DFT results

We ran DFT (r2SCAN) on Y₃LuCo₄ (Cm, monoclinic) (at a pressure of 7.5 GPa) and found that its electronic DOS in a window of about ±0.2 eV centered on the Fermi energy is 0.789 states/eV per atom.
When MnFe₂ (Cmcm, orthorhombic) ((100) plane strained biaxially by -1.2%) is calculated with MEAM (force field), the lowest Γ-point phonon frequency excluding acoustic modes (imaginary reported as negative) is 89.70 cm^-1.
When SrPt3Ga4 (P4/mmm) is calculated with DFT (PBEsol), the lowest Γ-point phonon frequency excluding acoustic modes (imaginary reported as negative) is 57.30 cm^-1, the phonon resistivity ρph perpendicular to c at T = 300 K is 16.00 micro-ohm cm, the phonon-limited electrical resistivity ρc at 300 K is 31.09 micro-ohm cm, the electron-phonon interaction constant lambda is 0.544 and the average distance an electron travels between collisions at 300 K is 6.513 nm.
We ran hybrid DFT (HSE06) on In₅Cu (P-3m1, trigonal) and found that its volume is 23.9 Å³ per atom.
When La₂GaSe (R-3m, rhombohedral) is calculated with DFT (PBEsol), the volume is 28.7 Å³ per atom.
We ran DFT (LDA) on GaAl₄As₅ (I-4m2, tetragonal) and found that its calculated smallest valence-to-conduction band gap at the same k-point is 1.323 eV.
When AlNbO₄ (I4₁md, tetragonal) (applied [001]–[100] shear of +0.75%) is calculated with DFT (r2SCAN), the strain energy per atom is 0.220 meV/atom and the shearing stress (τ) is 0.912 GPa.
We ran DFT (r2SCAN) on InAl₃P₃As (P3m1, trigonal) (in the unit cell of InGa₃P₃As) (remark: without LO-TO splitting) and found that its highest Γ-point phonon frequency is 459 cm^-1.
When Pb₃SnS₃Se (R3m, rhombohedral) is calculated with DFT (PBEsol), the volume is 25.8 Å³ per atom.
When AgHg₂ScSe₃S (Cm, monoclinic) is calculated with AM05 (remark: doubtful), the directional harmonic mean hole mass ⟨1/mh*⟩⁻¹ is 0.648 m_0.
We ran DFT (PBEsol) on Au₄CuSn (Cmmm, orthorhombic) (remark: doubtful) and found that its ρ(300 K) is 11.2 micro-ohm cm.
When BeCdHgZnS₄ (Pm, monoclinic) is calculated with hybrid DFT (HSE06), the polycrystalline shear wave velocity is 2.368 km s⁻¹ and the Debye temperature derived from elastic moduli is 286.3 K.